DFT results

Compound  Symmetry  System  Functional  Result
monoclinic Al4W  Cm  +1% biaxial strain in the (010) plane, other dimensions held  PBE  nearest-neighbor distance averaged over all atoms 2.639 angstrom; shortest bond length from W to its first coordination sphere 2.571 angstrom; maximum distance from W to its first-shell neighbors 2.864 angstrom
diaboleite (Cl2CuH4O4Pb2)  -  +2% biaxial strain in the (001) plane, other dimensions held  PBEsol  nearest-neighbor distance averaged over all atoms 1.512 angstrom; shortest bond length from Cl to its first coordination sphere 2.281 angstrom; maximum distance from Cl to its first-shell neighbors 2.541 angstrom